{"formula": "baddeleyite-type hafnium(IV) oxide", "case": "C at the O position neighboring F at the O position, charge +2, spin 1/2, on the O site with 3 Hf at a mean 2.08 Å and the O site with 3 Hf at a mean 2.08 Å, about C1 symmetry, nucleus: Hf with 7 O at 2.03 to 2.23 Å, 3.14 Å from the atom with the most spin", "xc": "HSE06", "remark": "the isotropic part lacks core polarization", "Hf-177 isotropic HFCC [MHz]": 28.1, "b(¹⁷⁷Hf) in A∥ = a + 2b [MHz]": 1.97}